DFT results

Within PET-OMat-S (machine-learned potential), monoclinic intermetallic Nb3W2Mo (space group P2/m, monoclinic) (+1.5% uniaxial strain along [001]) (remark: without LO-TO splitting) is found to have a highest Γ-point phonon frequency of 231 cm^-1. rock salt yttrium mononitride (space group Fm-3m, cubic) (+1.2% shear strain between [001] and [110]) was studied in SG4 (remark: without LO-TO splitting), where its highest Γ-point phonon frequency equals 198 cm^-1. Cd2Be2S3Se (space group Amm2) (at 5 GPa) was studied in GGA-PBEsol (remark: without LO-TO splitting), where its highest Γ-point phonon frequency equals 575 cm^-1. Within GGA-PBEsol, trigonal CaSbAsO6 (space group P312, trigonal) (remark: without LO-TO splitting) is found to have a highest Γ-point phonon frequency of 681 cm^-1. Within r2SCAN meta-GGA, rhombohedral mercury zinc telluride (HgZn4Te5) (space group R3m, rhombohedral) (at 0.5 GPa) (remark: without LO-TO splitting) is found to have a highest Γ-point phonon frequency of 197 cm^-1. L12 Pt3Ag (space group Pm-3m) (+2% uniaxial strain along [110]) was studied in r2SCAN meta-GGA (remark: without LO-TO splitting), where its highest Γ-point phonon frequency equals 199 cm^-1. tetragonal K2SeI4 (space group I4/mmm, tetragonal) (+3.38% shear strain between [001] and [110]) was studied in r2SCAN meta-GGA (remark: without LO-TO splitting), where its highest Γ-point phonon frequency equals 142 cm^-1. Within PET-MAD-S 1.6 (machine-learned potential), AlB2-type tantalum diboride (space group P6/mmm, hexagonal) (+2.4% biaxial strain in the (10-10) plane) (remark: without LO-TO splitting) is found to have a highest Γ-point phonon frequency of 854 cm^-1. Within GGA-PBEsol, tetragonal beryllium lithium vanadium oxide (BeLiVO4) (space group I-4, tetragonal) (+1.5% biaxial strain in the (100) plane) (remark: without LO-TO splitting) is found to have a highest Γ-point phonon frequency of 872 cm^-1. monoclinic SnGe3C2 (space group Cm, monoclinic) (at 8 GPa) was studied in r2SCAN meta-GGA (remark: without LO-TO splitting), where its highest Γ-point phonon frequency equals 1026 cm^-1. Within PET-OMat-S (machine-learned potential), tetragonal intermetallic Ti2HfGa5 (space group I4mm, tetragonal) (remark: without LO-TO splitting) is found to have a highest Γ-point phonon frequency of 248 cm^-1. Within r2SCAN meta-GGA, trigonal intermetallic Co2AgAl (space group P3m1, trigonal) (-1% uniaxial strain along [1-100]) (remark: without LO-TO splitting) is found to have a highest Γ-point phonon frequency of 327 cm^-1. Within r2SCAN meta-GGA, orthorhombic copper germanium sulfide (Cu2GeS3) (space group Imm2, orthorhombic) (remark: without LO-TO splitting) is found to have a highest Γ-point phonon frequency of 397 cm^-1. Within HISS, cubic intermetallic ScRhNiCd (space group F-43m, cubic) (remark: without LO-TO splitting) is found to have a highest Γ-point phonon frequency of 228 cm^-1. tetragonal yttrium bismuth oxide (Y2BiO2) (space group I4/mmm, tetragonal) was studied in GGA-PBEsol (remark: without LO-TO splitting), where its highest Γ-point phonon frequency equals 535 cm^-1. rhombohedral Ge5Si3 (space group R3m, rhombohedral) (+2.4% uniaxial strain along [11-20]) was studied in Tersoff (force field) (remark: without LO-TO splitting), where its highest Γ-point phonon frequency equals 434 cm^-1.